{"formula": "amorphous Al2O3 on β-Ga2O3(-201)", "case": "O vacancy (charge +2; 1.9 Å into the amorphous Al2O3 from the interface; nearest its centre are O at 1.4 Å, Al at 1.7 Å and O at 1.7 Å) in a stack", "xc": "PBEsol on HSE06 geometries", "remark": "atoms' shifts narrowly missed their lab check; one small model of the interface; the glass has partly ordered", "initial-state O 1s BE with the defect minus that without it, for one atom 2.5 Å from the defect center [eV]": 0.35, "initial-state O 1s BE with the defect minus that without it, for one atom 2.9 Å from the defect center [eV]": 0.49, "initial-state O 1s BE with the defect minus that without it, for one atom 3.1 Å from the defect center [eV]": 1.25, "defect-induced chemical shift of the oxygen 1s binding energy (initial state, one atom, lower-valued of 2 environments at 3.2 Å from the defect centre) [eV]": 0.47, "defect-induced ΔEB(O 1s) (initial state, one atom 3.2 Å from the defect center, higher of 2 distinct values there) [eV]": 0.55, "defect-induced chemical shift of the aluminum 2p binding energy (initial state, one atom, lower-valued of 2 environments at 3.2 Å from the defect centre) [eV]": 0.64}
{"formula": "SiO2 on strain-relaxed Si0.5Ge0.5(001)", "case": "Ge dangling bond (backed by two Si and one Ge) (charge 0; spin moment 1 μB; 0.9 Å into the Si0.5Ge0.5 from the interface; nearest its centre are Ge at 0.0 Å, Si at 2.4 Å and Si at 2.4 Å) in a stack", "xc": "PBEsol on HSE06 geometries", "remark": "atoms' shifts narrowly missed their lab check; one small model of the interface; the alloy is an ordered stand-in", "initial-state O 1s BE with the defect minus that without it, for one atom 3.6 Å from the defect center [eV]": -0.01, "initial-state Si 2p BE with the defect minus that without it, for one atom 3.7 Å from the defect center [eV]": 0.00, "initial-state Ge 2p BE with the defect minus that without it, for one atom 3.9 Å from the defect center [eV]": -0.01, "defect-induced Si 2p XPS binding energy shift in the initial-state approximation, averaged over 2 atoms located 3.9 Å from the center of the defect [eV]": 0.00, "initial-state Si 2p BE with the defect minus that without it, for one atom 4.0 Å from the defect center [eV]": 0.01, "initial-state Ge 2p BE with the defect minus that without it, for one atom 4.0 Å from the defect center [eV]": 0.01}
{"formula": "a-ZrO2/a-Al2O3 stack", "case": "O vacancy (charge +1; spin moment 1 μB; 0.1 Å into the amorphous Al2O3 from the interface; nearest its centre are O at 0.3 Å, Al at 1.8 Å and Zr at 2.1 Å) in a stack", "xc": "PBEsol on HSE06 geometries", "remark": "atoms' shifts narrowly missed their lab check; one small model of the interface; atoms move off their sites; the defect has rebonded away from its first site", "defect-induced chemical shift of the oxygen 1s binding energy (initial state, one atom, lower-valued of 2 environments at 2.9 Å from the defect centre) [eV]": 0.36, "defect-induced ΔEB(O 1s) (initial state, one atom 2.9 Å from the defect center, higher of 2 distinct values there) [eV]": 0.54, "initial-state O 1s BE with the defect minus that without it, for one atom 3.0 Å from the defect center [eV]": 0.30, "initial-state ΔBE(O 1s) due to the defect (single atom, 3rd highest ΔBE of 3 site types 3.1 Å from defect center) [eV]": 0.16, "initial-state O 1s core-electron binding energy shift (ΔCEBE) induced by the defect on one atom lying 3.1 Å from its centre, the 2nd of 3 classes at that radius from highest to lowest value [eV]": 0.40, "defect-induced O 1s XPS binding energy shift in the initial-state approximation for the one atom of the highest-valued of 3 types located 3.1 Å from the center of the defect [eV]": 0.48}
{"formula": "interface model of orthorhombic Hf0.5Zr0.5O2(100) on a-SiO2", "case": "interstitial H (charge +1; 2.1 Å into the amorphous SiO2 from the interface; nearest its centre are H at 0.0 Å, O at 1.0 Å and O at 2.1 Å) in a stack", "xc": "PBEsol on HSE06 geometries", "remark": "atoms' shifts narrowly missed their lab check; one small model of the interface; the alloy is an ordered stand-in", "initial-state O 1s BE with the defect minus that without it, for one atom 1.0 Å from the defect center [eV]": 1.37, "initial-state O 1s BE with the defect minus that without it, for one atom 2.1 Å from the defect center [eV]": 0.54, "initial-state Si 2p BE with the defect minus that without it, for one atom 2.2 Å from the defect center [eV]": 0.50, "initial-state O 1s BE with the defect minus that without it, for one atom 2.3 Å from the defect center [eV]": 0.43, "initial-state O 1s BE with the defect minus that without it, for one atom 2.9 Å from the defect center [eV]": 0.45, "defect-induced chemical shift of the silicon 2p binding energy (initial state, one atom, lower-valued of 2 environments at 3.0 Å from the defect centre) [eV]": 0.21}